Simulation summary

crystal & symmetry & case & method & remark & result \\
\hline
lone palladium (Pd) atom on free-standing pristine monolayer 1H-MoS$_2$, lattice stretched 2% in both in-plane directions & - & - & RPBE on r2SCAN+rVV10 geometries & the same calculation in r2SCAN+rVV10 missed its lab check & E$_b$ at the lowest-energy site, relative to the free atom (positive = bound) 1.65 eV; energy at the penetration transition state, referenced to the free atom 3.00 eV \\
Hf(HN(CH3)2)(N(CH3)2)3(NH2) adsorbed on Hf/N-terminated HfN(100) & - & - & optB88-vdW//rev-vdW-DF2 & the same calculation in rev-vdW-DF2 missed its lab check; the program warned about an electronic state & formation energy referenced to solid Hf and gas-phase CH$_4$, NH$_3$ and H$_2$ 0.49 eV \\
polar orthorhombic (Pca21) ZrO$_2$ with Ga on 6.25% of the cation sites and Ta on 6.25% of the cation sites & - & zero pressure, single Zr$_{28}$Ga$_2$Ta$_2$O$_{64}$ SQS realization, uniform (no nucleation or domain walls) switching through the tetragonal phase & r2SCAN & not checked against measurements & polarization switching barrier 21.7 meV per formula unit; relative energy of the reversed state (initial state = 0, dopants not redistributed) 2.6 meV per formula unit; spontaneous polarization P$_s$ (half the switched charge along c) 45.7 μC cm⁻² \\
indium zinc oxide (amorphous, 1 In per 1 Zn) & - & Zn atom (bonded to 4 O at 1.91 to 2.03 Å) (the highest in coupling of 3 such), pristine, quenched model 1 & LAK on r2SCAN geometries & such values missed their lab check; a learned potential made the glass; the sign means little, as η is near 1 & electric quadrupole interaction constant C_Q(⁶⁷Zn) 15.8 MHz \\
SiH$_2$N(C(CH$_3$)(NCH$_3$))(CH$_3$)* → Me-amd* + SiH$_2$* on the Ru(10$\bar{1}$5) surface & - & Me-amd: N,N'-dimethylacetamidinate & optB88-vdW//rev-vdW-DF2 & the same calculation in rev-vdW-DF2 missed its lab check; further bonds break past the saddle & activation energy from the adsorbed reactant 0.18 eV \\
wurtzite gallium mononitride & P6$_3$mc, #186 & Li–Ge defect pair (Li$_{Ga}$–Ge$_{Ga}$), charge -1, Cs symmetry, local vibrational mode: the 7th highest of 8, in a phonon gap & r2SCAN & its lab check passed, but had no case like this & harmonic isotope shift for ⁷Li → ⁶Li substitution at the defect Li site 10.1 cm-1; ν$_{harm}$(¹⁵N) − ν$_{harm}$(¹⁴N) for substitution of one N at a distance of 2.08 Å from the defect Li -3.9 cm-1 \\
cubic zinc-blende AlN with 16.7% of the cations substituted by La & - & zero stress, one Al$_{40}$La$_8$N$_{48}$ special quasirandom structure (SQS) & r2SCAN+rVV10 & the same calculation in HSE06 missed its lab check & calculated band-gap energy (counting any defect levels) 2.7 eV \\
P21/c monoclinic phase of Hf$_{0.5}$Zr$_{0.5}$O$_2$ with Ge dopants occupying 6.25% of cation sites & - & coherent with the (001) plane of the polar phase at -1% biaxial strain, in its own most stable orientation, one SQS supercell (Hf$_{15}$Zr$_{15}$Ge$_2$O$_{64}$) & r2SCAN+rVV10 & - & O effective coordination number 3.3; d$_{mean}$(O), bond length 2.108 angstrom \\
single S_Rh defect on a site 0.7 Å under the stepped (211) surface of Rh & - & S displaced from the lattice site after relaxation & RPBE on rescaled rev-vdW-DF2 geometries & the same calculation in rev-vdW-DF2 missed its lab check on pure metals; metastable, as a structure with a displaced host atom lies over 1 eV lower; reference state: run without spin, though it may be magnetic & solute segregation energy (zero at the corresponding site 4.5 Å deep, negative where this site is more stable) -2.07 eV \\
amorphous 1:3:6 indium-gallium-zinc oxide & - & Zn atom (bonded to 4 O at 1.87 to 2.11 Å), pristine, quenched model 4 & HSE06 on r2SCAN geometries & such values missed their lab check; a learned potential made the glass & electric quadrupole interaction constant C_Q(⁶⁷Zn) -31.7 MHz \\
Si (Fd-3m) with In on 3.12% of the Si sites (1.5×10²¹ cm⁻³) & - & periodic array of neutral dopants, at the undoped r2SCAN lattice, no spin-orbit coupling & TASK on r2SCAN geometries & the same calculation in HSE06 missed its lab check & calculated Δ(E$_C$ − E$_V$) on doping for the host-like band edges -0.215 eV \\
amorphous Si$_3$N$_4$, surface groups: 4.3 NH$_2$/nm² + 4.3 NH/nm² & - & tetrakis(ethylmethylamido)hafnium adsorbed on a full inhibitor layer of acetylacetone (enol) (bound by Hacac + NH2* → C5H7O2* + NH3; 3.4 per nm²), 1.16 nm² periodic slab model & HSE06-D3(BJ)//r2SCAN+rVV10 & not checked against measurements; one patch of a glass that a learned potential made; the slab has a lower form & energy change on adsorption of the intact molecule (negative if bound) -0.78 eV \\
an extra Ga atom in hydrogenated amorphous silicon carbonitride (SiCN:H) with 39% H & - & charge 0, mean over cells' lowest sites & HSE06 on r2SCAN geometries & not checked against measurements; the glass is a bond-switching model; the glass settled further in some cells & solution energy with a gas-phase Ga atom as reference -0.92 eV \\
gas-phase dissociative ionization e⁻ + SiCpF → SiF⁺ + Cp + 2 e⁻ & - & - & PBE0-D3(BJ)//ωB97X-D3(BJ) & not checked against measurements & E$_{th}$ (thermochemical, 0 K) 10.83 eV \\
amorphous 1:2:1 indium-gallium-zinc oxide & - & O atom (bonded to 2 Ga and 1 Zn; 4.00 Å from the defect) at an O vacancy (charge 0; the missing O was bonded to 3 Ga; nearest metals Ga at 1.6 Å, Ga at 1.8 Å, Ga at 2.4 Å, Zn at 2.7 Å and Ga at 3.5 Å) & LAK on r2SCAN geometries & such values missed their lab check; a learned potential made the glass & ¹⁷O NMR quadrupolar coupling parameter C_Q 4.36 MHz \\
amorphous InGaZnO$_4$ & - & O atom (neighbours Zn at 1.96 Å (which has 3 O), In at 2.02 Å (5 O), In at 2.18 Å (6 O); 3.08 Å from the defect) at an O vacancy holding one H (charge +1; as H on metal; the missing O was bonded to 1 In and 3 Zn; nearest metals Zn at 1.9 Å, Zn at 2.0 Å, In at 2.0 Å, Zn at 2.8 Å and Zn at 3.3 Å) & HSE06 on r2SCAN geometries & such values missed their lab check; a learned potential made the glass; includes a lasting rearrangement of the glass & ¹⁷O NMR quadrupolar coupling parameter C_Q 3.58 MHz; electric-field-gradient (EFG) asymmetry η 0.82 \\
dissociation of SiCl$_3$OC(CH$_3$)(CHC(CH$_3$)(O))* into SiCl$_2$OC(CH$_3$)(CHC(CH$_3$)(O))* and Cl* on Si-terminated IrSi(011) (lattice parameters b < a < c) & - & - & harmonic transition-state theory on RPBE//rev-vdW-DF2 & - & log10 of the reverse reaction rate per site in s⁻¹ at unit coverages and 300 °C -5.2; log₁₀ of the surface reaction probability per collision from the gas phase at 300 °C -11.6 \\
the aqueous cleavage of the Si-O bond of Si(OH)2F-OSi(OH)3 (a cluster model of SiO2) by water (helped by ethylenediamine) & - & 3 further explicit waters, etchant at 1 mol/L, associative path & LC-ωPBE-D3(BJ)/SMD//B3LYP-D4 & this method missed its lab check & Gibbs free energy barrier at 25 °C (largest rise from the reactants or any preceding minimum) 45.8 kJ/mol; log10(k$_{Eyring}$/s⁻¹) per bond at 25 °C with 1 mol/L etchant 4.8 \\
gas-phase dissociation Zr(OMe)⁻ → Zr⁻ + OCH3 & - & - & ωB97M-V//ωB97X-D3(BJ) & not checked against measurements; an atom's spin-orbit lowering may be too small & dissociation energy (T = 0 K) 4.77 eV \\
interstitial H in non-crystalline In-Zn oxide of metal ratio In:Zn = 5:1 & - & independent structural model 6 with 174 atoms & HSE06 & a learned potential made the glass; not checked against measurements; the RPA puts such levels lower in energy & depth of the (+1/-1) level below the conduction band edge with each charge state at its most stable site and only the hydride counted at -1 -1.30 eV; +1/-1 transition level depth below the conduction band edge, from the global-minimum site of each charge state -1.18 eV \\
disilicon dinitride oxide & Cmc2$_1$, #36 & N-on-O antisite, charge +1, spin 1, about Cs symmetry, nucleus: O with 2 Si at 1.62 to 1.63 Å, 5.18 Å from the atom with the most spin, mean of 2 alike & r2SCAN on HSE06 geometries & HSE06, which gave the structure, may spread the hole too far & nuclear quadrupole coupling constant of ¹⁷O -5.03 MHz; Voronoi atomic spin population ρ 0.005 electrons \\
tetragonal SrTiO3 & I4/mcm & Al on Ti's site, charge +1, spin 1, about C1 symmetry, nucleus: Ti with 6 O at 1.84 to 2.14 Å, 2.14 Å from the atom with the most spin, mean of 2 alike & DD-PBE0 on HSE06 geometries & some of the distortion may be the host's own & A$_{iso}$(⁴⁷Ti) 1.14 MHz; titanium-47 axial hyperfine parameter b, defined by A∥ = a + 2b -0.07 MHz; quadrupole coupling constant eQV_zz/h for titanium-47 13.1 MHz; Voronoi atomic spin population ρ -0.019 electrons \\
gaseous MoOCl⁺ & - & triplet, cation of: chlorooxomolybdenum & PBE0-D3(BJ)//ωB97X-D3(BJ) & the singlet is spin-contaminated, so the true gap is probably about twice this & triplet-to-singlet electronic energy change 0.30 eV \\
CuAu-ordered Ga$_{0.5}$Al$_{0.5}$As & P$\bar{4}$m2, #115 & Bi substitutional on Al, ordered alloy & DD-RSH-CAM & spin-orbit coupling matters here, and is left out & (+2/+1) defect level above the top of the valence band 0.55 eV; (+2/+1) defect level below the bottom of the conduction band 1.49 eV; (+1/0) defect level above the top of the valence band 1.05 eV; (+1/0) defect level below the bottom of the conduction band 0.99 eV \\